Calculated properties

r2SCAN+rVV10 predicts that the PtPdSrAs₂ (101̄) surface [P2₁/c] has a surface energy γ of 0.9 J m⁻².
r²SCAN predicts that YGe₃ [Cmcm] has a shear modulus of elasticity of 58 GPa and a Young's modulus of 140 GPa.
r2SCAN, from the Fermi surface gives Zr₄CN [I4₁md] a direction-averaged plasma frequency of 3.32 eV.
the bands' velocities (r2SCAN, with PBEsol's spin-orbit correction) predicts that Sn₄La₁₀O₃ [I4/mmm] has a bare plasma frequency from the r2SCAN functional, after any correction for spin-orbit effects of 3.12 eV.